Si dangling bond (backed by two Si and one O) near the interface of SiO2 on Si(001) (model 3), 0.7 Å into the Si from interface 2, total charge 0, reaction: Si• + HF → Si-F + H by RPBE (remark: one path at one site in one model; the released atom ends up bonded, not free; not checked against measurements) => reaction energy (final less initial state) -0.81 eV